harmonic transition-state theory on rev-vdW-DF2 run on reaction Al(CH3CH(CH2)CH3)2(Me-amd)* → Al(CH3CH(CH2)CH3)(Me-amd)* + CH3CH(CH2)CH3* on Al-terminated NiAl(100), Me-amd: N,N'-dimethylacetamidinate (remark: this method missed its lab check on barriers; the saddle is mainly another motion than the bond's breaking) finished: log10 k_fwd (s⁻¹) at 200 °C = 11.7, log10 k_fwd (s⁻¹) at 300 °C = 11.8, log10 k_fwd (s⁻¹) at 400 °C = 11.9, log₁₀(k_−1/s⁻¹), reverse step, per site with θ = 1 for each reacting adsorbate, T = 300 °C = 2.7, log10 of the reactive sticking coefficient at 300 °C = 0.0
LDA on r2SCAN+rVV10 geometries run on polar o-phase (Pca21) ZrO2 (111) film with 6 layers of metal ions and vacuum on both sides, polar axis c, with 1 × (OH⁻ added on the positive face and H⁺ added on the negative face), doped with 1 Ge for Zr per 46 Å² cell, dopants in the outermost cation layer at the polarization's positive face (remark: not checked against measurements; sensitive to the arrangement of H) finished: change in vacuum-level offset upon doping (positive-polarization face minus negative-polarization face) = -0.26 eV
DD-RSH-CAM run on luzonite Ga3AlAs4 in P-43m, cubic, magnesium in an interstitial position, an ordered alloy (remark: a further charge may be stable; a lower state may be missing; this method missed its lab check) finished: highest stable charge q = 2 e
r2SCAN meta-GGA run on amorphous indium gallium zinc oxide with an atomic ratio of In:Ga:Zn = 1:4:1, O atom (bonded to 3 Ga; 2.99 Å from the defect) at interstitial H (charge -1; as H on metal; nearest metals Ga at 1.6 Å, Zn at 2.7 Å, Ga at 3.1 Å, Ga at 3.2 Å and Zn at 3.3 Å) (remark: not checked against measurements; a learned potential made the glass; usually not the lowest form at this charge; without the cell's charged background, about 0.2 eV higher per unit of positive charge; with the core hole its sign may differ) finished: O 1s binding energy shift in the initial-state approximation, relative to the O mean in the pristine film = -0.05 eV, O 1s BE shift (initial state only, same atom, defective minus pristine) = 0.03 eV
rev-vdW-DF2 run on (110) face of bare molybdenum, ordered monolayer of C6H6O (R-OH → RO* + ½ H2, R = phenyl), 4.09 molecules per nm², 2 per cell (remark: not checked against measurements; a ring has leant over, and binds through its carbons) finished: per-molecule reaction energy ΔEr (from the uncoated surface and gaseous reactant, ΔEr < 0 favorable) = -2.12 eV, reaction energy per unit area relative to the uncoated surface and gas-phase molecules (negative = favorable) = -8.7 eV/nm²
ωB97M-V/SMD//B3LYP-D4 run on the first transition state in the aqueous cleavage of the B-O bond of B(OH)F-OSi(OH)3 (a cluster model of borosilicate glass) by water (helped by NH3), 3 further explicit waters, etchant at 1 mol/L, associative path; at this point: B-O forms finished: Wiberg index of the scissile B–O bond to the leaving group = 0.94, intrinsic atomic orbital partial charge on the central boron atom = 0.98 e, intrinsic atomic orbital (IAO) charge of the departing oxygen = -0.90 e, forming-bond B–O Wiberg index = 0.27
rev-vdW-DF2 run on β-Si3N4(0001) with 6.0 NH2 and 6.0 NH per nm², band of the rock of NH2 bonded to Si (3 modes per cell) at the reacting site after the step N-H* + SiMe3(NMe2) → N-SiMe2(NMe2)* + CH4, 1.5 nm² cell (remark: such values missed their lab check in r2SCAN+rVV10; the product may have lower forms) finished: intensity-weighted centroid of the harmonic frequencies = 880 1/cm
HSE06-D3(BJ)//r2SCAN+rVV10 run on hydroxylated hexagonal La2O3(0001), with 10.0 OH per nm², reaction O-H* + HfCp(NMe2)3 → O-Hf(C5H5)(NMe2)2* + HNMe2 (first ligand exchange), 1.20 nm² cell finished: theoretical pre-reaction bandgap of the thin slab with surface states included = 4.36 eV, ε_HOMO of the starting slab relative to the vacuum level = -5.23 eV, vacuum-referenced LUMO level of the slab prior to the reaction = -0.87 eV, theoretical band gap of the thin slab at the transition state (surface states included) = 3.95 eV, theoretical gap between the highest occupied and lowest unoccupied levels of the reacted thin slab (surface states included, any gaseous product removed) = 4.31 eV, E_HOMO (slab, vs. vacuum, after reaction, any gas product removed) = -5.17 eV